We ran r2SCAN+U on AgMnPuO$_{6}$ (space group P-31c) and found that its saturation magnetisation μ_0M_s is 0.40 T.

When Rb$_{2}$Te$_{5}$ (space group C2/m) is calculated with r2SCAN+rVV10, the cell volume per atom is 38.9 Å3/atom.

We ran r2SCAN on Sc2VC3 (space group Pbam) and found that its average Sc Bader charge is 1.69 e, its average V Bader charge is 1.39 e and its average C Bader charge is -1.59 e.

When Sr$_{2}$MgSn (space group Fm-3m) is calculated with r2SCAN, the shear modulus G is 20.0 GPa, the Young modulus is 48.5 GPa, the Poisson coefficient is 0.22, the theoretical density is 3.93 g/cc, the bulk modulus is 28.4 GPa and the universal anisotropy index A^U is 1.1.

We ran r2SCAN on 99Ru Mössbauer spectroscopy of Nb$_{2}$Ru$_{2}$Zn (space group Cmcm) and found that its average Mössbauer isomer shift (IS) referenced to ruthenium metal is -0.18 mm/s.

When Li2PtGa2 (space group R-3m) is calculated with r2SCAN, the D(E$_{F}$) with spin-orbit interaction is 0.25 per eV per atom.

We ran HSE06 on ZnSb$_{2}$Te (space group R3m) and found that its calculated band-gap energy is 0.28 eV.

When Na$_{2}$LaBiTe$_{4}$ (space group P2/m) is calculated with r2SCAN shifted to the HSE06 gap+SOC, the refractive index in the long-wavelength limit is 3.16, the optical dielectric constant is 9.99, the index of refraction n for 589 nm light is 4.32, the optical anisotropy Δn in the long-wavelength limit is 0.322, the birefringence Δn at 589 nm is 0.837 and the direct absorption onset at α = 1 μm⁻¹ is 1.56 eV.

We ran r2SCAN on KGdP4O12 (space group C2/c) and found that its absolute VBM↑–VBM↓ separation is 0.00 eV.

We ran r2SCAN on Sr$_{2}$Pt$_{4}$ZnAs$_{3}$ (space group P-4m2) and found that its maximum ρλ over the transport axes is 29.0 ×10⁻¹⁶ Ω m².

We ran r2SCAN+rVV10 on Sr$_{2}$AgAu$_{3}$Sb$_{4}$ (space group P-4m2) and found that its closest Au–Sb contact distance is 2.64 Å, its closest Ag–Sb contact distance is 2.81 Å and its closest Sr–Sb contact distance is 3.53 Å.

We ran r2SCAN on MgAg$_{2}$Zn$_{3}$ (space group Fmmm) and found that its average Mg Bader charge is 1.56 e, its average Ag Bader charge is -0.52 e and its average Zn Bader charge is -0.17 e.